Simulation summary

At the B3LYP-D4/C-PCM with no outer waters level, aqueous [Ce(C3H6NO3)(H2O)6]²⁺ (capped square antiprismatic, doublet, ligand bound by 1 alcohol OH, 1 amine N and 1 carboxyl O, protonated at coordinated alcohol O; ligand, in any protonation state: L-serinate) shows a highest harmonic wavenumber of 3841 cm-1.
According to B3LYP-D4/C-PCM with no outer waters, the aqueous [TiF(OH)3(H2O)2]⁻ ion (distorted octahedral, doublet) has a highest harmonic wavenumber of 3842 cm-1.
At the B3LYP-D4/C-PCM with no outer waters level, [AsO(PO4)(OH)]³⁻ dissolved in water (trigonal pyramidal, singlet, ligand bound by 1 phosphoryl O; ligand, in any protonation state: phosphate) shows a highest harmonic wavenumber of 3197 cm-1.
At the B3LYP-D4/C-PCM with no outer waters level, the aqueous [WO(C6H6O7)(OH)(H2O)] complex (distorted octahedral, doublet, ligand bound by 1 alcohol OH and 2 carboxyl O, protonated at carboxyl O and coordinated alcohol O; ligand, in any protonation state: citrate) shows a highest harmonic wavenumber of 3767 cm-1.
At the B3LYP-D4/C-PCM with no outer waters level, [Ge(C2O4)3]2− in water (octahedral, singlet, ligand bound by 6 carboxyl O; ligand, in any protonation state: oxalate) shows a highest harmonic wavenumber of 1785 cm-1.
According to B3LYP-D4/C-PCM with no outer waters, aqueous [Zr(H3SiO4)(OH)2(H2O)3]⁺ (distorted octahedral, singlet, ligand bound by 1 O, protonated at O ×3; ligand, in any protonation state: silicate) has a highest harmonic wavenumber of 3845 cm-1.